Simulation summary

Compound  System  Theory  Remark  Result
bare Cu(100)  ordered monolayer of the phosphonic acid C8H19O3P (R-PO(OH)2 → RPO3* + H2, R = octyl), 3.94 molecules per nm², 1 per cell  r2SCAN+rVV10 on rev-vdW-DF2 geometries  not checked against measurements  reaction energy per molecule (from the uncoated surface and the gas, negative if favourable) -2.29 eV; work function of the uncoated surface 4.66 eV
bare (1̄11)-oriented monoclinic HfO₂ surface  ordered monolayer of the thiol C12H10S (R-SH → RS* + H*, R = biphenyl-4-yl, H* on a surface anion), molecular coverage 4.58 nm⁻², 2 per periodic cell  rev-vdW-DF2  not checked against measurements; protons moved, so the layer isn't quite the equation's product  reaction energy per molecule (from the uncoated surface and the gas, negative if favourable) -1.58 eV; reaction energy per area (from the uncoated surface and the gas, negative if favourable) -7.2 eV/nm²
bare α-Al2O3(0001)  ordered monolayer of the phosphonic acid C12H24F3O3P (R-PO(OH)2 → RPO3H* + H*, R = 12,12,12-trifluorododecyl, H* on a surface anion), 3.83 molecules per nm², 3 per cell  BEEF-vdW on rev-vdW-DF2 geometries  not checked against measurements; includes a rearrangement of the surface  reaction energy per molecule (from the uncoated surface and the gas, negative if favourable) -3.91 eV
bare TiN(100) surface  ordered monolayer of the carboxylic acid C13H10O2 (R-COOH → RCOO* + ½ H2, R = biphenyl-4-yl), molecular coverage 3.2 nm⁻², 2 per periodic cell  BEEF-vdW on rev-vdW-DF2 geometries  not checked against measurements  reaction energy per molecule (from the uncoated surface and the gas, negative if favourable) -2.50 eV; work function of the uncoated surface 3.15 eV
pristine (110) facet of W  ordered monolayer of the phosphonic acid C12H27O3P (R-PO(OH)2 → RPO3* + H2, R = dodecyl), molecular coverage 3.54 nm⁻², 1 per periodic cell  BEEF-vdW on rev-vdW-DF2 geometries  not checked against measurements  reaction energy per molecule (from the uncoated surface and the gas, negative if favourable) -3.77 eV; work function of the uncoated surface 5.06 eV
pristine (110) facet of Mo  ordered monolayer of the phosphonic acid C8H19O3P (R-PO(OH)2 → RPO3H* + ½ H2, R = octyl), molecular coverage 4.09 nm⁻², 2 per periodic cell  optB88-vdW on rev-vdW-DF2 geometries  not checked against measurements  reaction energy per molecule (from the uncoated surface and the gas, negative if favourable) -3.69 eV